formula & system & functional & remark & result \\
\hline
a-Ga-Zn-O (cation ratio Ga:Zn = 1:2) & Zn atom (bonded to 4 O; 2.74 Å from the defect) at an O vacancy holding one H (charge +1; as H on metal; the missing O was bonded to 2 Ga and 2 Zn; nearest metals Ga at 1.7 Å, Zn at 2.5 Å, Zn at 2.7 Å, Zn at 3.4 Å and Ga at 3.6 Å) & HSE06 on r2SCAN geometries & such values missed their lab check; a learned potential made the glass; includes a lasting rearrangement of the glass & electric quadrupole interaction constant C_Q(⁶⁷Zn) 32.3 MHz \\
tetragonal (P42/nmc) HfO2 with Sc on 6.25% of the cation sites and Ta on 6.25% of the cation sites & stress-free, one quasi-random Hf28Sc2Ta2O64 cell & r2SCAN+rVV10 & this method missed its lab check & E − E_Pca2_1 76.5 meV per formula unit \\
an isolated pair of neutral Br and Lu atoms & lowest electronic state found, relative to the separate atoms & scalar-relativistic PBE0 & not checked against measurements & E$_{int}$ at R = 1.4 Å 36.55 eV; E$_{int}$ at R = 1.5 Å 23.14 eV; E$_{int}$ at R = 1.6 Å 13.96 eV; E$_{int}$ at R = 1.8 Å 3.198 eV; E$_{int}$ at R = 2 Å -1.900 eV; E$_{int}$ at R = 2.2 Å -4.137 eV \\
adsorbate-free Ru(0001) & C atom (bonded to 2 H and C, and to 2 Ru of the surface) of intact adsorbed (2,4-dimethylpentadienyl)(ethylcyclopentadienyl)ruthenium, surface coverage 0.99 nm⁻² & r2SCAN+rVV10 & partly dissociated, with a bond stretched by over 18% & minimum C–H bond length 1.11 angstrom; longest C–H bond length 1.16 angstrom; bond distance R(C–C) 1.50 angstrom; d$_{min}$(C_ads–Ru_surf) 2.14 angstrom; maximum C–Ru bond distance to the substrate 2.45 angstrom; height h above the top non-H atom of the adsorbate-free slab 1.9 angstrom \\
(001) facet of SnF$_{4}$ & ligand transfer F* + BCl3 → Cl* + BFCl2, which hands Cl to a top Sn atom (originally bonded to 6 F), surface area of 1.65 nm² per cell & r2SCAN+rVV10 & - & interatomic Cl-Sn distance in the activated complex (bond made by the reaction) 2.95 angstrom; interatomic B-F distance in the activated complex (bond made by the reaction) 1.67 angstrom; boron-chlorine distance in the transition-state geometry, for the bond that breaks 1.87 angstrom; fluorine-tin distance in the transition-state geometry, for the bond that breaks 2.00 angstrom; lower limit of the imaginary vibrational frequency at the transition state 106 cm^-1 \\
Au monomer at an A step (square microfacet) on Co(0001) & - & transition-state theory on r2SCAN+rVV10 with RPBE's prefactor & this method missed its lab check on barriers & single-path hop rate of a step-attached adatom along the step foot at 25 °C 2.5e+07 s⁻¹; single-path hop rate of a step-attached adatom along the step foot at 100 °C 2.4e+08 s⁻¹; single-path hop rate of a step-attached adatom along the step foot at 250 °C 3.1e+09 s⁻¹; single-path hop rate of a step-attached adatom along the step foot at 400 °C 1.3e+10 s⁻¹ \\
substitutional Cu on the Ru site at the Σ3 (111)[1-10] symmetric tilt grain boundary of CsCl-type RuAl & solute replacing Ru at 1.2 Å from the GB plane, coverage of 1 atom per 0.62 nm² & r2SCAN & not checked against measurements & energy change on moving the solute from a substitutional site in bulk RuAl to the segregation site 0.17 eV \\
a-In-Ga-O (cation ratio In:Ga = 1:2) & O vacancy (charge +1; the missing O was bonded to 4 Ga; nearest metals Ga at 1.9 Å, Ga at 2.3 Å, Ga at 2.3 Å, Ga at 2.4 Å and Ga at 3.2 Å) & HSE06 & not checked against measurements; a learned potential made the glass & energy relative to the average of the states with one more and one fewer electron (positive means this form is never stable) 1.24 eV \\
amorphous indium gallium zinc oxide with an atomic ratio of In:Ga:Zn = 2:1:2 & Zn atom (bonded to 4 O; 3.71 Å from the defect) at interstitial H (charge -1; as a hydroxyl; nearest metals Ga at 2.4 Å, Zn at 2.4 Å, Zn at 2.6 Å, Zn at 2.7 Å and Zn at 2.9 Å) & HSE06 on r2SCAN geometries & such values missed their lab check; a learned potential made the glass; metals trap two of the electrons, and in HSE06 such forms are almost never as stable as charge +1; includes a lasting rearrangement of the glass & electric quadrupole interaction constant C_Q(⁶⁷Zn) -9.8 MHz \\
N_O in amorphous In-Zn oxide (In:Zn = 1:5) & site-averaged (n = 3), host O bonded to 2 In and 2 Zn before substitution & HSE06 & a learned potential made the glass; not checked against measurements, and a related check on crystals missed; the RPA puts such levels lower in energy & (+/-) thermodynamic transition level below the conduction band edge 0.60 eV \\
aqueous cleavage of the Si-O bond of Si(OH)3-OH by HF with H3PO4 & associative route in 1 M pre-associated etchant with 3 extra explicit solvent waters & ωB97M-V/C-PCM//B3LYP-D4 & this method missed its lab check; in ωB97M-V/SMD it lies below a neighboring minimum, so is no barrier from that side & ΔG of TS2 vs. separated reactants (H transfer, 25 °C) 34.9 kJ mol⁻¹ \\
gas-phase reaction Te(tBu)Cl → TeCl + tBu & - & ωB97M-V//PBE0-D3(BJ) & spin-orbit coupling is treated only roughly & reaction enthalpy for bond cleavage at 298 K 199.1 kJ mol⁻¹; Gibbs free energy of reaction at 298 K and 1 bar 146 kJ mol⁻¹; Gibbs free energy of reaction at 500 K and 1 bar 110 kJ mol⁻¹; Gibbs free energy of reaction at 700 K and 1 bar 74 kJ mol⁻¹ \\